Computed values

When the silver nickel fluoride Ag5Ni2F12 (No. 12) is calculated with r2SCAN+U shifted to the HSE06 gap, the direct-transition absorption coefficient α(589 nm) is 25 per μm.
When the cesium potassium zinc antimonide CsKZn2Sb2 (No. 164) is calculated with r2SCAN+rVV10 shifted to the HSE06 gap, the direct-transition absorption coefficient α(589 nm) is 15 per μm.
When the barium copper oxide Ba2Cu3O6 (No. 10) is calculated with r2SCAN shifted to the HSE06 gap, the direct-transition absorption coefficient α(589 nm) is 47 per μm.
When the strontium iron oxide Sr4Fe4O11 (No. 65) is calculated with r2SCAN+U shifted to the HSE06 gap, the direct-transition absorption coefficient α(589 nm) is 7.5 per μm.
When Au(O2)F4 (No. 2) is calculated with r2SCAN+rVV10 shifted to the HSE06 gap, the direct-transition absorption coefficient α(589 nm) is 23 per μm.
When the calcium gold bromide CaAu2Br8 (No. 97) is calculated with r2SCAN+rVV10 shifted to the HSE06 gap, the direct-transition absorption coefficient α(589 nm) is 20 per μm.
We ran r2SCAN+rVV10 shifted to the HSE06 gap on CuIBr3 (P-1) and found that its direct-transition absorption coefficient α(589 nm) is 45 per μm.
When the strontium oxide Sr5O4 (No. 87) is calculated with r2SCAN shifted to the HSE06 gap, the direct-transition absorption coefficient α(589 nm) is 34 per μm.
We ran r2SCAN shifted to the HSE06 gap+SOC on LaBiOTe2 (No. 129) and found that its direct-transition absorption coefficient α(589 nm) is 45 per μm.
When Bi3B7O12 (No. 2) is calculated with r2SCAN shifted to the HSE06 gap+SOC, the direct-transition absorption coefficient α(589 nm) is 7.4 per μm.
We ran r2SCAN+rVV10 shifted to the HSE06 gap on GeSe (No. 87) and found that its direct-transition absorption coefficient α(589 nm) is 29 per μm.
When Ag2RuO2F4 (No. 12) is calculated with r2SCAN+rVV10 shifted to the HSE06 gap, the direct-transition absorption coefficient α(589 nm) is 7.9 per μm.